CuHg6 [R-3m, #166] was studied in PBEsol+SOC, where its computed band gap equals 0.00 eV. Within DD-RSH-CAM, C4O2Se4 [P21/c, #14] ((010) in-plane biaxial strain of +1.5%) is found to have a computed smallest direct gap of 4.787 eV.